crystal; symmetry; system; functional; remark; result
a-HfO2 functionalized with OH at 6.7 groups/nm²; -; "N atom (in C11H24HfN3; bonded to 2 C and Hf; one of 2 alike) of reacted HfCp(NMe2)3 (split into C9H17HfN2 (on O) and C2H7N (with H from the slab, with no bond to the surface)), adsorbate coverage of 0.84 per nm²"; r²SCAN ΔSCF on r²SCAN+rVV10 geometries; "not checked against measurements; one small patch, and a learned potential made the glass; other products may be lower"; "N 1s core-level shift relative to N bonded to 2 C and one Hf in gas-phase CpHf(NMe2)3 -1.64 eV; initial-state contribution to the N 1s core-level shift relative to N bonded to 2 C and Hf in gas-phase HfCp(NMe2)3 -0.85 eV; N 1s final-state shift with respect to N bonded to 2 C and Hf in the free HfCp(NMe2)3 molecule -0.79 eV"
an O vacancy with 2 N in place of 2 O beside it near the interface of amorphous Al2O3 on amorphous InGa3Zn2O8; -; 0.7 Å into the amorphous Al2O3 from interface 1; HISS; "one site in one model; a lower structure may be missing; not checked against measurements"; energy of the passivating reaction with atom exchange against N2 and O2 molecules (negative when exothermic), Fermi level mid-gap in amorphous InGa3Zn2O8 8.85 eV
amorphous In-Zn-O with In:Zn = 1:2; -; "O atom (bonded to 2 In and 2 Zn; 3.37 Å from the defect) at interstitial H (charge -1; as a hydroxyl; nearest metals Zn at 2.3 Å, Zn at 2.6 Å, Zn at 2.6 Å, Zn at 2.6 Å and Zn at 2.7 Å)"; DFT (r2SCAN); "such values missed their lab check; a learned potential made the glass; it may ionize in a larger cell; metals trap two of the electrons, and in HSE06 such forms are almost never as stable as charge +1"; "C_Q(¹⁷O) 1.31 MHz; EFG asymmetry parameter η 0.61"
pair of neutral N and Cl atoms in vacuum; -; classical trajectories on the repulsive branch of the lowest potential curve found, N impinging on stationary Cl, laboratory impact energy; scalar-relativistic r²SCAN; not checked against measurements; "elastic stopping cross section at 140 eV 114 eV Å²; elastic stopping cross section at 419 eV 194 eV Å²; elastic stopping cross section at 1395 eV 263 eV Å²; elastic stopping cross section at 4185 eV 309 eV Å²"
pair of neutral K and Te atoms in vacuum; -; pair energy minus the sum of the isolated-atom energies, lowest state found; scalar-relativistic Hartree-Fock; not checked against measurements; "pair interaction energy at an interatomic distance of 0.25 Å 10217.4 eV; pair interaction energy at an interatomic distance of 0.3 Å 6729.6 eV; pair interaction energy at an interatomic distance of 0.35 Å 4543.2 eV; pair interaction energy at an interatomic distance of 0.4 Å 3197.8 eV; pair interaction energy at an interatomic distance of 0.45 Å 2332.0 eV; pair interaction energy at an interatomic distance of 0.5 Å 1753.7 eV"
amorphous oxide with a metal composition of In:Ga:Zn = 2:2:1; -; O atom (bonded to 2 In and 2 Ga at 1.88 to 2.43 Å), no defects, quench #3; r²SCAN with semicore states; "such values missed their lab check; a learned potential made the glass"; C_Q(¹⁷O) 1.25 MHz
HCl on Si(110) terminated by one H atom per surface Si atom; -; undissociated, 0.80 molecules/nm²; CCSD(T)-corrected RPA+rSE//r²SCAN+rVV10; not checked against measurements; adsorption energy, negative when adsorption is favourable -0.12 eV
Ti(OMe)4 adsorbed on amorphous Al2O3 with 7.2 OH per nm²; -; undissociated, 0.90 molecules/nm²; ωB97M-V//r²SCAN+rVV10; "not checked against measurements; one small patch, and a learned potential made the glass; counts from the monomer, though the vapour can be largely dimers; the surface is metastable, as it has a lower form"; adsorption energy, negative when adsorption is favourable -2.02 eV
dissociation step *CH2OH → *CH2 + *OH on the (100) facet of TiN terminated by both N and Ti; -; -; optB88-vdW//rev-vdW-DF2; not checked against measurements; reaction energy at infinite separation of the adsorbed species -0.21 eV
the gas-phase dissociative ionization e⁻ + CuH(acac) → CuH + acac⁺ (rearranged) + 2 e⁻; -; acac: acetylacetonato; r²SCAN-D4//ωB97X-D3(BJ); not checked against measurements; thermodynamic threshold (T = 0 K) 11.35 eV
amorphous Si3N4 with 4.3 NH2 and 4.3 NH per 100 Å² of surface; -; "reaction N-H* + Ru(tmm)(CO)3 → N-Ru(CO)3(tmm·H)* (Ru(tmm)(CO)3 = tricarbonyl(trimethylenemethane)ruthenium) at a full inhibitor layer of butanal (bound by butanal → C4H8O*; 0.9 per nm²), 1.16 nm² slab cell, gas phase at 10 Pa"; transition-state theory on ωB97M-V//r²SCAN+rVV10; "not checked against measurements; from a constrained structure, not a true saddle; its edge-sharing tetrahedra may be unusually reactive; one patch of a glass that a learned potential made; the product can fall back, so it assumes a further step that takes 1 s; the slab has a lower form; the true top may be higher; with estimated vibrations"; "log₁₀ of the net reaction rate per surface site (s⁻¹) at 150 °C, side reactions ignored -8.6; log₁₀ of the net reaction rate per surface site (s⁻¹) at 250 °C, side reactions ignored -9.5; log₁₀ of the net reaction rate per surface site (s⁻¹) at 350 °C, side reactions ignored -10.2"
O3 on clean CoSi2(111) with a Si-Co-Si trilayer termination; -; undissociated, 0.91 molecules/nm²; r²SCAN+rVV10; "not checked against measurements; at best metastable, as a reacted form is lower in r2SCAN+rVV10"; adsorption energy, negative when adsorption is favourable -3.83 eV
Bi diffusion along the Σ5 (310)[001] symmetric tilt grain boundary in fcc Cu; -; -; DFT (r2SCAN); this method missed its lab check; "relative energy of substitutional Bi, referenced to the most stable Bi state there 0.09 eV; relative energy of the substitutional Bi–vacancy pair on Cu sites, referenced to the most stable Bi state there 0.00 eV"
gas-phase reaction GaBr3(CO) → GaBr3 + CO; -; -; PBE0-D3(BJ); this method missed its lab check; "bond dissociation enthalpy at 298 K 27.9 kJ mol⁻¹; molar reaction entropy Δ_rS_m at 298 K and 1 bar 130 J/(mol K)"
m-phase HfO2(010) film between TiN(001) contacts with 3.7 added oxygen atoms per square nanometer; -; "O atom (bonded to 1 Ti at 1.96 Å and 2 Hf at 2.02 to 2.04 Å; 0.1 Å from the defect's centre; 1.9 Å into the monoclinic HfO2(010) from the electrode's outer plane) at an O vacancy (2.0 Å into the monoclinic HfO2(010) from the electrode's outer plane) in a stack"; r²SCAN ΔSCF; "atoms' shifts narrowly missed their lab check; one small model of the interface; includes a wider rearrangement of the stack; atoms move off their sites; the defect has rebonded away from its first site"; O 1s core-level shift relative to the same atom in the defect-free structure -0.45 eV
pair of neutral Sn and Pb atoms in vacuum; -; pair energy minus the sum of the isolated-atom energies, lowest state found; scalar-relativistic PBE0; not checked against measurements; "pair interaction energy at an interatomic distance of 0.9 Å 560.3 eV; pair interaction energy at an interatomic distance of 1 Å 356.2 eV; pair interaction energy at an interatomic distance of 1.1 Å 226.9 eV"
C-type yttrium(III) oxide; -; (V_O–V_O) defect complex, charge -1, spin 1/2, about C2 symmetry, nucleus: Y with 4 O at 2.31 to 2.34 Å, with the most spin; hybrid DFT (HSE06); "hardly checked against measurements for such a metal; the orbital term is left out, and may be large; the isotropic part lacks core polarization"; "isotropic HFCC of ⁸⁹Y -21.1 MHz; ⁸⁹Y dipolar hyperfine coupling constant T (A∥ = A_iso + 2T) -4.23 MHz"
ScRu3C; Pm-3m; geometry optimized at the r²SCAN level; PBEsol + Boltzmann transport with a constant relaxation time; the same calculation in r2SCAN missed its lab check on Hall coefficients for a constant mean free path; ordinary Hall coefficient for ωcτ ≪ 1 at 295 K (RH < 0 for electrons) 2.72 ×10⁻¹⁰ m³/C
gaseous SiMe(NH2)3⁺; -; doublet, cation of: triamino(methyl)silane; ωB97X-D3(BJ); -; widest angle at silicon between two Si–N bonds 112 °
NH2/NH3-terminated AlN(0001), with NH2 on 3/4 and NH3 on 1/4 of the topmost Al atoms; -; reaction NH2* + AcOH → OAc* + NH3 (AcOH = acetic acid), 1.00 nm² slab cell, gas phase at 10 Pa; transition-state theory on r²SCAN+rVV10; "this method missed its lab check on sticking probabilities; a lower path may exist; the polar slab has an unscreened field; with estimated vibrations"; "log10(ν / s⁻¹) of the reaction out of the adsorbed state at 250 °C 12.2; log10(k/s⁻¹) from the adsorbed state at 250 °C -14.6"
amorphous In-Ga-Zn oxide (In:Ga:Zn = 1:4:1); -; O atom (bonded to 3 Ga at 1.88 to 2.02 Å), defect-free, quenched sample 1; r²SCAN with semicore states; "such values missed their lab check; a learned potential made the glass"; C_Q(¹⁷O) 4.51 MHz
gas-phase reaction Ni(dmap)2 → Ni(CH3NCH2CH(CH3)O)(dmap) + CH3; -; dmap: 1-dimethylamino-2-propoxide; PBE0-D3(BJ); "not checked against measurements; a ground state's spin is unsure"; "reaction enthalpy ΔrH at T = 298 K 281.9 kJ mol⁻¹; ΔrS at 298 K, 1 bar 187 J/(mol K)"
D019 MoIr3; -; geometry optimized at the r²SCAN level; r²SCAN + SOC; -; "(ρ₀λ)_a, constant mean free path 10.3 ×10⁻¹⁶ Ω m²; resistivity–mean free path product for transport along c, constant-λ approximation 8.96 ×10⁻¹⁶ Ω m²; ρ0λ from the directionally averaged conductivity in the constant-mean-free-path approximation 9.81 ×10⁻¹⁶ Ω m²"
clean (110) facet of Mo; -; "reaction MoCl5 → MoCl4* + Cl* at a full inhibitor layer of imidazole (bound by imidazole → C3H3N2* + ½ H2; 5.9 per nm²), less one molecule per cell,, slab cell with a surface area of 1.54 nm²"; optB88-vdW//r²SCAN+rVV10; not checked against measurements; ΔE_rxn (separated reactants → adsorbed products) -3.53 eV